Calculated properties

At the HSE06+D3 level, AlGaTeS<sub>2</sub> in Cmc2<sub>1</sub>, No. 36 shows a calculated bandgap of 2.1 eV. According to HSE06, cubic antiperovskite Ca<sub>3</sub>PN has a calculated bandgap of 1.6 eV. At the r2SCAN level, Ti<sub>3</sub>Zr<sub>4</sub> in P-6, No. 174 shows a calculated bandgap of 0.0 eV. According to r²SCANh, Sn<sub>2</sub>ZrSe<sub>4</sub> in Pbam, No. 55 has a calculated bandgap of 1.4 eV.